Within LC-ωPBE-D3(BJ)/SMD//B3LYP-D4, the aqueous reaction HF + GeH(GeH3)3 → GeHF(GeH3)2 + GeH4 (undissociated molecules at 1 mol/L in pure water, no explicit solvent) (remark: checked against only a few measurements; the continuum hydrates HF too weakly) is found to have a Gibbs energy of reaction at 25 °C of -12.0 kJ/mol.
Ti_Si in 4H-SiC (1×10²⁰ cm⁻³ neutral defects on silicon k sites in 4H, averaged over crystal directions) was studied in r2SCAN + T-matrix and Boltzmann transport (remark: this method missed its lab check), where its lattice thermal conductivity at 300 K (with only the defect's mass change) equals 323 W/(m K) and its lattice thermal conductivity at 300 K (with only the defect's force-constant change) equals 289 W/(m K).
Tetrakis(tert-butoxo)hafnium adsorbed on OH-terminated amorphous TiO2 (4.1 OH nm⁻²) (supercell area of 1.46 nm²) was studied in transition-state theory on ωB97M-V//r2SCAN+rVV10 (remark: not checked against measurements; crowded by its periodic images; one patch of a glass that a learned potential made), where its Arrhenius activation energy of molecular desorption (250 °C) equals 2.46 eV, its log10 of the rate constant of molecular desorption in s⁻¹ (150 °C) equals -7.4, its log10 of the rate constant of molecular desorption in s⁻¹ (250 °C) equals -1.8, its log10 of the rate constant of molecular desorption in s⁻¹ (350 °C) equals 2.0 and its log10 of the rate constant of molecular desorption in s⁻¹ (450 °C) equals 4.7.
An O atom (bonded to 2 In, 1 Ga and 1 Zn at 1.90 to 2.25 Å) in low-density non-crystalline InGaZnO4 (mass density 5.53 g/cm³) (undefected host, quenched structure no. 7) was studied in DFT (r2SCAN) (remark: such values missed their lab check; a learned potential made the glass), where its quadrupole coupling C_Q of ¹⁷O equals -2.75 MHz and its field-gradient asymmetry η equals 0.37.